DFT results

## Ag2InF5 (Cmcm, no. 63), biaxial ε∥ = +0.5%, (010) plane
GGA-PBEsol results
computed band gap Eg: 0.9 eV

## NbFe2 (Fd-3m), no spin
DFT-LDA results
computed band gap Eg: 0.0 eV

## VPd3 (Pm-3m, no. 221), +3% strain applied along the [001] axis
TPSS results
remark: doubtful
mean Fermi velocity ⟨vF⟩: 2.290 10⁵ m/s

## K3AuS2 (R32)
SG4 results
CBM effective mass: 0.55 mₑ